Simulation summary

## Y4AsTe3 (I4/mmm, tetragonal), (100)-oriented surface, 9.0 Å slab
rev-vdW-DF2 results
remark: doubtful
N(E) within ~0.2 eV of E_F: 0.461 states/eV per atom

## Ta2Co3Sn, film with its surfaces parallel to the (10-10) planes, about 13 Å thick, orientation given in the ordered crystal's axes, with iridium in place of the outermost cobalt
r²SCAN results
N(E) within ~0.2 eV of E_F: 1.088 states/eV per atom

## Pt8Ge (I4/mmm, tetragonal), (001)-oriented surface, 7.9 Å slab
r²SCAN results
N(E) within ~0.2 eV of E_F: 0.926 states/eV per atom

## β-iron monoboride (Pnma, orthorhombic), (001)-oriented surface, 5.9 Å slab
r²SCAN results
N(E) within ~0.2 eV of E_F: 0.398 states/eV per atom
degree of spin polarisation around E_F: -17.60 %
largest local spin magnetic moment μ_spin: 2.546 Bohr magnetons

## BaFe2Se4 (I4/m), (101) surface, 12.9 Å film
vdW-DF-cx results
remark: not the ground state; doubtful
N(E) within ~0.2 eV of E_F: 1.115 states/eV per atom

## HfNb2Ge, (001) film, about 8 Å thick (on the ordered crystal's own axes), with Zr for the outermost Nb
PBEsol results
N(E) within ~0.2 eV of E_F: 1.002 states/eV per atom

## YTe2, film with its surfaces parallel to the (100) planes, ~11 Å thick, outermost Te replaced by Se
HSE06 results
remark: doubtful
N(E) within ~0.2 eV of E_F: 0.287 states/eV per atom

## YHfCu4 (P4/mmm, tetragonal), (101)-oriented surface, 9.3 Å slab
SG4 results
N(E) within ~0.2 eV of E_F: 0.766 states/eV per atom